Calculated properties

At the DFT-r2SCAN level, the (010) surface of PbCd3S4 in Cm (8.4 Å film) shows an ionisation energy of 5.50 eV.
According to vdW-DF3-opt1, TaNi5(100) surface in Cmmm (d_slab = 5.4 Å) (remark: doubtful: it includes the strain energy of another functional's geometry) has an E_surf of 2.87 J/m^2.
According to DFT-r2SCAN, a neutral S vacancy (site 5 of 8) in MgCd4Zn3S8 in Pm (32-site supercell, all Δμ = 0 relative to the elemental phases) has a formation enthalpy of 2.80 eV.
At the PBEsol+D3(BJ) level, α-dimagnesium tricarbide(100) surface (d_slab = 10.5 Å) (remark: doubtful: it includes the strain energy of another functional's geometry) shows an E_surf of 1.73 J/m^2.
According to DFT (LDA), Cr2WMoN4 in P3m1 has a DOS within ~0.4 eV of EF of 0.598 states/eV per atom.
According to mBJ, SnGeS2Se2 in P222 has a CBM effective mass of 0.71 m_e.
According to optB88-vdW, a (110) film of Sr2PdCuAs4 (around 8 Å in thickness, indices relative to the ordered structure's axes) has an electron work function of 3.93 eV.
According to r2SCAN+D4, a neutral As antisite on the Se site in La4As3Se in P2/c (32-site supercell, all Δμ = 0 relative to the elemental phases) has a formation enthalpy of 1.12 eV.